According to r²SCAN, Ir4LaSi2 (No. 136) has a permittivity at 633 nm (ε1) of 11 and a permittivity at 633 nm (ε2) of 23.